Simulation summary

With r2SCAN on HSE06 geometries, we obtain for the O self-interstitial in α-Al2O3 (space group R-3c) (charge -1, spin 1/2, about C2 symmetry, nucleus: Al with 6 O at 1.86 to 1.99 Å, 2.78 Å from the atom with the most spin, mean of 2 alike) (remark: this charge is never the stable one; the isotropic part lacks core polarization) an isotropic ²⁷Al hyperfine coupling a of -0.55 MHz and an axial ²⁷Al hyperfine coupling b (A∥ = a + 2b) of 0.54 MHz. Calculations on an aluminum–nitrogen divacancy in wurtzite AlN (charge +3, spin 3/2, about Cs symmetry, nucleus: Al with 4 N at 1.87 to 1.89 Å, 1.89 Å from the atom with the most spin, mean of 2 alike, the higher in isotropic coupling's size of 2 such) with HSE06 (remark: a state with opposed spins is lower; the ground state is unsure; the isotropic part lacks core polarization) yield an isotropic ²⁷Al hyperfine coupling a of -9.66 MHz and an axial ²⁷Al hyperfine coupling b (A∥ = a + 2b) of 0.30 MHz.